With DFT-r2SCAN, we obtain for Eu4RbF10 (#139) a Rb 4p orbital occupancy per atom of 6.0, a centroid of the occupied Rb 4p PDOS (E_F = 0) of -11.38 eV, a Eu 5d orbital occupancy per atom of 0.7, a centroid of the occupied Eu 5d PDOS (E_F = 0) of -7.17 eV, a Eu 4f orbital occupancy per atom of 6.7 and a centroid of the occupied Eu 4f PDOS (E_F = 0) of -0.44 eV.

With r2SCAN+rVV10, we obtain for FeCoRb2S4 (#70) a Co local moment of -2.12 Bohr magnetons and a Fe local moment of 3.15 Bohr magnetons.

With DFT-HSE06, we obtain for CaSr2Se3 (#71) a computed minimum direct band gap of 3.58 eV, a computed E_gap with SO coupling of 2.88 eV and a computed direct gap E_g,dir with spin-orbit coupling included of 3.51 eV.

Calculations on PdBa2O3 (#71) with DFT-r2SCAN yield a first-order pressure coefficient of the electronic gap of -0.6 meV/GPa, a computed band-gap deformation potential dE_g/d ln V of 0.06 eV, a computed direct band gap deformation potential ∂E_g,dir/∂ln V of -1.85 eV and a K of 94.8 GPa.

Calculations on Mg3La2Sr (#123) with DFT-r2SCAN yield a free-carrier plasma energy without interband screening of 2.71 eV, a minimum unscreened plasma energy over polarizations of 2.44 eV, a position of the lowest plasmon resonance of 10.00 eV, a plasmonic figure of merit −ε′/ε″ at 633 nm of 0.36, a total solar absorptance of an opaque surface of 39 % and a visible light transmittance of a 10 nm film of 31 %.

With r2SCAN+rVV10, we obtain for MgCaSrSbP (#36) a computed band gap of 1.14 eV.

With r2SCAN+rVV10, we obtain for BSeF (#160) a 11 component of the elastic stiffness tensor in Voigt notation of 171 GPa, a 12 component of the elastic stiffness tensor in Voigt notation of 25.0 GPa, a 13 component of the elastic stiffness tensor in Voigt notation of 3.8 GPa, a 33 component of the elastic stiffness tensor in Voigt notation of 29.2 GPa, a 44 component of the elastic stiffness tensor in Voigt notation of 7.0 GPa and a 14 component of the elastic stiffness tensor in Voigt notation of -2.8 GPa.

Calculations on URb2I4F2 (#12) with r2SCAN+U yield a formation energy per atom of -2.16 eV per atom.